Task: estimate the r2SCAN+rVV10 result for defect chalcopyrite HgGa2S4.
Answer: formation enthalpy -0.68 eV per atom

Q: What does r2SCAN give for weberite Cd2Sb2O7(110) surface (remark: may be polar)?
A: The E_surf is 1.53 J/m^2.